{"formula": "interstitial oxygen near the interface between amorphous HfO2 and monolayer WSe2", "case": "0.1 Å into the monolayer WSe2 from interface 1, bonded to 1 Hf + 1 Se at charge 0, bonded to 3 Hf at charge -2", "xc": "HSE06+D3(BJ)", "remark": "one site in one model; a metastable level; includes a wider rearrangement of the stack; not converged with the cell's size; this method missed its lab check; includes rebonding", "Franck–Condon level for the 0 → -1 charge change, measured up from the VBM of monolayer WSe2 [eV]": 1.55, "E_relax after vertical transition (0 → -1) [eV]": 0.82, "configuration-coordinate difference ΔQ between the 0 and -1 charge states [amu^½ Å]": 4.1}